Within r2SCAN+U, the In3VO6 (12-32) surface in R-3 is found to have a surface energy σ of 1.2 J m-2. Within r2SCAN+rVV10, Ga2AlAsTe3 in Cc is found to have a compression modulus of 41 GPa. Within r2SCAN meta-GGA, the YFeSi2 (150) surface in Cmcm is found to have a surface energy σ of 1.2 J m-2. Within an optimally tuned hybrid, CaBeO2 in I-42d is found to have a calculated band-gap energy of 8.0 eV. Within DFT (PBEsol), Y12Cu5In in Immm is found to have a compression modulus of 59 GPa. RbTiWO5F in Ima2 was studied in the study of doping limits (r2SCAN, against HSE06's band edges), where its E_CBM − E_pin for n-type doping equals 1.29 eV. TiVGaC in P-3m1 was studied in r2SCAN meta-GGA, where its net magnetization equals 0.0 Bohr magnetons per atom. Sr2Al2SiO7 in P2_1 was studied in r2SCAN meta-GGA, where its V/N equals 13 Å^3/atom.